Calculated properties

Calculations on La2 P2 Sc1 (space group P4/nmm) with r²SCAN yield a net moment of 0.00 μB per atom.

Calculations on O6 Os2 Re1 (space group P42/mnm) with r²SCAN yield a computed band gap of 0.00 eV.

With GGA-PBE, we obtain for Pr2 Zn17 (space group R-3m) an energy of formation of -0.26 eV per atom.

With HSE, we obtain for K3VO4 (space group I-43m) a computed band gap of 5.52 eV.

Calculations on Ca1 K6 N8 O24 (space group R3m) with r2SCANh yield a computed band gap of 4.55 eV.

With r²SCAN, we obtain for KSb(BO3)2 (space group R-3c) an energy of formation of -2.22 eV per atom.

With optB86b-vdW, we obtain for LiHS·H2O (space group Cmc21) a net moment of 0.00 μB per atom.

Calculations on As1 La1 O6 Sr2 (space group Fm-3m) with r2SCANh yield an energy of formation of -2.71 eV per atom.

Calculations on Ga1 Na1 Pb2 (space group P2/m) with r²SCAN yield a computed band gap of 0.00 eV.

Calculations on Ba1 O6 Pd1 Si2 (space group I4/mmm) with r2SCAN+rVV10 yield a volume of 14.1 Å³ per atom.

Calculations on As3 Cr3 Cs1 (space group P21/m) with r2SCAN+rVV10 yield a net moment of 0.34 μB per atom.

With r²SCAN, we obtain for Heusler Cu2ZrAl (space group Fm-3m) an energy of formation of -0.40 eV per atom.

Calculations on TlSrPbTaO6 (space group R3) with r²SCAN yield an electronic permittivity by r2SCAN of 5.31.

Calculations on Ca2 Cl3 Cu1 K1 O2 (space group Pmma) with r²SCAN yield a volume of 19.7 Å³ per atom.

Calculations on Cl7 Na1 Ni1 Ti1 (space group C2/m) with GGA-PBE yield a volume of 32.0 Å³ per atom.

Calculations on CsSeF7 (space group R3) with HSE yield a computed band gap of 1.64 eV.

With r2SCAN+rVV10, we obtain for RbPdSn3 (space group P63/mmc) an energy of formation of -0.23 eV per atom.

With G0W0 with the Bethe-Salpeter equation (from r2SCAN), we obtain for Br2 Cs1 Na1 (space group P4/mmm) (remark: estimated for the indirect exciton, with the direct one at 5.66 eV) a computed optical gap by G0W0 and the Bethe-Salpeter equation of 5.49 eV.

With r2SCAN+rVV10, we obtain for Ge1 Mn2 Ni1 O6 (space group R3) a volume of 9.7 Å³ per atom.

Calculations on Al1 Cl6 In1 Sn1 (space group Pna21) with HSEsol yield a computed band gap of 4.15 eV.

Calculations on SrMgBiF (space group P4/nmm) with HSE yield a net moment of 0.00 μB per atom.

Calculations on TiVN2 (space group R-3m) with r²SCAN yield a largest atomic moment of 1.40 μB, a magnetisation of 0.00 T, a size of the spin polarisation at Fermi level of 0.0 % and a lead of parallel spins over the best other order of -197 meV per magnetic atom.

Calculations on Au1 Ga2 Pt2 Sr1 (space group Cmmm) with r²SCAN yield a net moment of 0.00 μB per atom.

Calculations on Ge2 Na2 O7 Ti1 (space group P-1) with r²SCAN yield a volume of 12.4 Å³ per atom.